First-principles data

formula, system, functional, remark, Al(film)–N(electrode) contacts per unit interface area [per nm²], shortest Al(film)–N(electrode) distance [Å], mean contact distance between the film's aluminum and the electrode's nitrogen atoms [Å], Y(film)–N(electrode) contacts per unit interface area [per nm²], shortest Y(film)–N(electrode) distance [Å], mean contact distance between the film's yttrium and the electrode's nitrogen atoms [Å]
wurtzite Al0.75Y0.25N(0001) film sandwiched between N-terminated NbN(111) electrodes under short-circuit conditions, "thickness: 8 cation planes, alloy ordering: zigzag chains of the minority cation, electrodes: B1 NbN strained to the film, model: abrupt, single-domain, interface: the one P points to", r2SCAN+rVV10, not checked against measurements; the electrode is strained by up to 7.4%; an electrode reconstructed, 8.1, 1.91, 1.93, 2.7, 2.26, 2.26